[r2SCAN+rVV10] bare Ru(0001), surface Ru atom (bonded to 9 Ru, and to S of the adsorbate; level with the adsorbate-free surface's top heavy atom) beside reacted thiophene (rearranged), coverage 0.99 per nm² (remark: other products may be lower): min. Ru-Ru bond distance = 2.58 Å, longest Ru-Ru bond distance = 2.75 Å, length of the Ru-S bond to the adsorbed species = 2.32 Å